{"compound": "cubic diindium trioxide", "system": "Se substitutional on O, charge +1, spin 1/2, about C1 symmetry, nucleus: In with 5 O at 2.09 to 2.24 Å and 1 Se at 2.90 Å, 2.9 Å from the atom with the most spin", "method": "hybrid DFT (HSE06)", "remark": "this charge is never the stable one; the isotropic part lacks core polarization", "principal ¹¹⁵In hyperfine coupling constant of smallest magnitude [MHz]": 28.7, "principal ¹¹⁵In hyperfine coupling constant of intermediate magnitude [MHz]": 29.9, "¹¹⁵In hyperfine A-tensor eigenvalue with the largest absolute value [MHz]": 67.3}